Calculated properties

Cu3Mg2SbO6 (space group R-3c), (10-10) surface by r²SCAN -> E_surf 1.22 J m⁻²
MgTe (space group F-43m) by strained cells' levels (r²SCAN, without spin-orbit coupling) -> valence-band deformation potential 1.4 eV
Au₅Pd₅Y₂ (space group C2/m) by r²SCAN -> theoretical band-gap energy 0.00 eV
Ba₂S₃ (space group I4₁md) by DD-RSH-CAM with spin-orbit coupling -> theoretical difference between the lowest direct and fundamental band gaps (E_dir − Eg) in DD-RSH-CAM 0.00 eV